Crystal, Symmetry, Method, Magnetic moment [μB per atom], experiment
gadolinium sesquichloride, No. 12, r²SCAN+rVV10, 0.00, -
Li2FeBr4, No. 65, r²SCAN+U, 0.00, -
EuTiO3Cl, No. 12, r2SCAN, 1.00, -
ZnFeGaO4, No. 74, r²SCAN+U, 0.00, -
MnRh3Ga2, No. 164, r2SCAN, 0.78, -
Mn2VS4, No. 2, r2SCAN, 0.00, -
CrMoO3, No. 148, r²SCAN+U, 0.00, -
GeV3O9, No. 9, r²SCAN+U, 0.08, -
K2Mn3V2O8(OH)2, No. 12, r²SCAN+U, 0.00, -
Mn5B3, No. 140, r2SCAN, 1.08, -
perovskite rubidium trifluoromanganate, No. 221, r²SCAN+U, 0.00, -
FeAlO3, No. 33, r²SCAN+U, 0.00, "saturation moment per atom 0.08 μB (orthorhombic, powder, approximate, spontaneous magnetization per Fe)"
CoMo2S4, No. 15, r2SCAN, 0.00, -
Lu2V2O7, No. 1, r²SCAN+U, 0.18, "Lu2V2O7 (pyrochlore, Fd-3m): saturation moment per atom 0.169 μB (4.2 K)"
Lu3IrO7, No. 11, r2SCAN, 0.00, -
dinickel orthosilicate spinel, -, r²SCAN+U, 0.00, -